Simulation summary

The F-O pair (F off-centre on a vacant Ni site and O off-centre on a vacant Ni site) in NiAl (space group Pm-3m) (CsCl type structure, 108-site supercell, 2.57 Å apart, on lattice sites 2.86 Å apart, sharing no host neighbours, F beside 4 Al, O beside 4 Al and 1 Ni) was studied in RPBE on rescaled r²SCAN geometries (remark: not checked against measurements; may include binding to the vacancies beside the guests; the interaction reaches far, so further shells and periodic images may matter), where its E_bind (> 0 attractive, < 0 repulsive) equals 0.989 eV.
Within RPBE on rescaled r²SCAN geometries, the Mg-P pair (Mg on Cu's site and P on Cu's site) in Cu (space group Fm-3m) (108-site supercell, 3.58 Å apart, on lattice sites 3.57 Å apart, sharing 4 host neighbours) (remark: the same calculation in r2SCAN missed its lab check on indium's pairs in Cu and Ag; may not be converged with the k-mesh) is found to have an E_bind (> 0 attractive, < 0 repulsive) of 0.000 eV.
one Cs atom on suspended monolayer 1H-MoS₂ where the two S atoms of one column are both exchanged for O was studied in HSE06+rVV10 on r²SCAN+rVV10 geometries (remark: the same calculation in r2SCAN+rVV10 missed its lab check), where its E_ads at the most favorable site, referenced to the isolated atom, positive for binding equals 2.66 eV, its saddle-point energy for passing through, measured from the free-atom limit equals 8.83 eV, its ΔE_min (ref. adatom on pristine sheet) equals -0.49 eV and its saddle-point energy for permeation through the sheet, relative to an adatom on the pristine sheet equals 11.00 eV.
The substitutional Al-P pair (both on Ru sites) in ruthenium metal (space group P6₃/mmc) (4.25 Å pair in a 96-site cell, parent sites 4.27 Å apart, 3 host atoms common to both first shells) was studied in PBEsol on rescaled r²SCAN geometries (remark: the same calculation in r2SCAN missed its lab check on indium's pairs in Cu and Ag; the interaction reaches far, so further shells and periodic images may matter), where its E_bind (> 0 attractive, < 0 repulsive) equals -0.304 eV.